DFT results

At the HSE06+D3 level, SeP2O6F2 (P-3) shows a theoretical bandgap energy of 5.14 eV.